Compound; Space group; Method; Remark; Electron band mass [m0]
C6H2I2N2O; P212121; r2SCAN+rVV10; doubtful: the result may have an error that comes from the set-up or the analysis; 6.25